distrontium germanide (Sr$_{2}$Ge) [#225]; r²SCAN-L; net magnetization 0.00 μB/atom
O$_{4}$SbTa [#14]; hybrid DFT (HSE06); formation energy per atom -2.23 eV per atom
As$_{3}$Sr$_{3}$Yb$_{2}$ [#193]; hybrid DFT (HSE06); computed band gap E$_{g}$ 0.10 eV
ReSb5O28S4 [No. 1]; r²SCAN+rVV10; cell volume per atom 12.1 Å³/atom
Bi$_{3}$InZr$_{5}$ [#193]; DFT (r2SCAN); formation energy per atom -0.48 eV per atom
GaCl [Cmcm]; optB86b-vdW; crystal density 3.58 g/cm3; E$_{compound}$ − E$_{competing}$ phases 15 meV/atom
Ag$_{15}$Al$_{15}$Hg$_{2}$O$_{32}$ [#166]; hybrid DFT (HSE06); computed band gap E$_{g}$ 2.18 eV
C$_{24}$Ca$_{3}$F$_{2}$ [#191]; r²SCAN+rVV10; formation energy per atom -0.41 eV per atom
aluminum selenide (Al$_{2}$Se$_{3}$) [#9], (130) slab; DFT (r2SCAN); surface formation energy 0.49 J m-2
AsNbO$_{5}$ [#62]; DD-r²SCANH with spin-orbit coupling; computed band gap E$_{g}$ 5.07 eV
BiCs$_{3}$O [#8]; hybrid DFT (HSE06); computed minimum direct band gap 1.10 eV
CS$_{2}$SnV$_{2}$ [#164]; DFT-PBEsol; computed band gap E$_{g}$ 0.00 eV
ordered Mg$_{0.5}$Cd$_{0.5}$Te [#160], hydrogen interstitial defect; the study of a defect (r²SCAN, against HSE06's band edges); energy of formation of the defect with the Fermi energy at the gap centre, in the growth limit that favours it 2.07 eV
NiTh(BO3)2 [R-3]; r²SCAN+U (remark: the magnetic order is undecided); net magnetization 0.00 μB/atom
ordered Sn$_{0.5}$Ge$_{0.5}$Te [#160]; hybrid DFT (HSE06); computed minimum direct band gap 0.76 eV
Al$_{2}$BaTe$_{4}$ [#66]; r²SCAN+rVV10; modulus of elasticity in shear 16 GPa; E-modulus 40 GPa